{"formula": "FePb2", "sg": "I4/mcm", "xc": "r2SCAN", "K_0 [GPa]": 59}
{"formula": "Al2Ir2Nb3NiZn", "sg": "Amm2", "xc": "r2SCAN+SOC", "mean density of states in a window of roughly ±0.2 eV centred on E_F [states/eV per atom]": 0.407}
{"formula": "Co4Fe6MnNi", "sg": "C2/m", "xc": "PBEsol", "remark": "without LO-TO splitting", "highest phonon wavenumber at q = 0 (without LO–TO splitting) [cm-1]": 317}
{"formula": "Cu2Si", "sg": "Fm-3m", "xc": "PBEsol", "lowest optical-branch frequency at the BZ center (negative for an imaginary mode) [cm-1]": 169.2}
{"formula": "fluorite-type CoSi2", "sg": "Fm-3m", "case": "+2% biaxial strain in the (110) plane", "xc": "PBEsol", "λ_e-ph": 0.424, "electronic mean free path ℓ at room temperature [nm]": 9.484}
{"formula": "LuO6Sc3", "sg": "P3m1", "xc": "MACE-MPA-0 (machine-learned potential)", "lowest optical-branch frequency at the BZ center (negative for an imaginary mode) [cm-1]": 83.38}
{"formula": "Hf2MoN3", "sg": "Immm", "xc": "PBEsol", "volume [Å3/atom]": 10.9}
{"formula": "Ge2LaMgPt", "sg": "I-4m2", "xc": "PBEsol", "electron-phonon resistivity at 300 K [uOhm cm]": 19.9}
{"formula": "BeN2Pb", "sg": "I-42d", "xc": "r2SCAN", "directionally averaged hole effective mass (harmonic mean) [mₑ]": 0.220}
{"formula": "La3OSn", "sg": "Pm-3m", "case": "-0.8% biaxial strain in the (001) plane", "xc": "OFR2", "volume [Å3/atom]": 24.8}
{"formula": "MgNOSc", "sg": "P4/mmm", "case": "at 10 GPa", "xc": "HSEsol", "calculated E_g^dir [eV]": 1.791}
{"formula": "VMo2CrO6", "sg": "R3", "case": "at 2 GPa", "xc": "r2SCAN", "mean density of states in a window of roughly ±0.2 eV centred on E_F [states/eV per atom]": 0.437}